Computed values

According to SCAN0, MgSb4O8 (space group P-1) (lattice parameters set to MgBi4O8 values) has a calculated electronic band gap of 3.24 eV.
According to PBEsol, Cs2AlF5 (space group P4/mmm) has a static dielectric constant κ of 6.2.
At the HSE06 level, In2CH2 (space group P-3m1) shows a calculated electronic band gap of 1.80 eV.
At the PBEsol level, Mg3Hf3Ni5Pd (space group Cmm2) shows a ΔHf of -0.39 eV/atom.
At the WC level, Ga2AlAsSb2 (space group I-4m2) shows a DOS near EF (about ±0.2 eV) of 0.370 states/eV per atom.
According to PBEsol, TiZr2Zn3 (space group P4/mmm) has a DOS near EF (about ±0.4 eV) of 0.619 states/eV per atom.
At the optB88-vdW level, Ca2MgTe3 (space group Cmcm) (remark: doubtful) shows a CBM effective mass of 0.29 m_e.
According to r²SCAN, NiSn (space group P63/mmc) ([0001] axis strained by +1.5%, remaining dimensions unchanged) has a DOS near EF (about ±0.2 eV) of 0.512 states/eV per atom, a mean magnitude of the group velocity on the Fermi surface of 7.157 10⁵ m/s, an E_strained − E_unstrained of 2.285 meV atom⁻¹ and a σ_uniaxial (tensile > 0) of 2.832 GPa.
At the TPSS level, W2IrRu (space group I4/mmm) (remark: doubtful: it includes the strain energy of another functional's geometry) shows a ΔHf of -0.13 eV/atom.
At the vdW-DF2 level, BaCuP (space group P-6m2) shows a ΔHf of -0.85 eV/atom.
At the HSE06 level, sodium tribromide (NaBr3) (space group P-1) shows a ΔHf of -0.89 eV/atom.
According to r²SCAN+D3(BJ), Mg3Zn3GeO8 (space group C2/m) has a wavenumber of the lowest-lying optical phonon at the Brillouin zone centre (negative if imaginary) of 95.78 cm-1, a mean high-frequency relative permittivity of 3.561 and an orientationally averaged refractive index in the long-wavelength limit of 1.887.